Computed values

cadmium silicon phosphide chalcopyrite | r2SCAN+rVV10 | formation energy: -0.28 eV/atom; vs observed: formation enthalpy -108.8 kJ/mol
Cu<sub>32</sub>Hg<sub>15</sub>CrO<sub>64</sub> (space group I-4, No. 82) | r2SCAN+U | formation energy: -0.57 eV/atom
RePt<sub>2</sub> (space group Immm, No. 71) | r2SCAN | formation energy: -0.11 eV/atom
Ti<sub>5</sub>In<sub>3</sub> (space group P4/mmm, No. 123) | r2SCAN | formation energy: -0.22 eV/atom
Sc<sub>8</sub>NiCu<sub>2</sub> (space group C2/m, No. 12) | r2SCAN | formation energy: -0.19 eV/atom
Cu<sub>7</sub>In<sub>8</sub>GeS<sub>16</sub> (space group I-4, No. 82) | r2SCANh | formation energy: -0.59 eV/atom
GaNbO<sub>4</sub> (gallium niobate) (space group C2/m, No. 12) | r2SCANh | formation energy: -2.59 eV/atom
Ca7Ce8Re8MnH48 (space group F-43m) | r2SCAN | formation energy: -0.57 eV/atom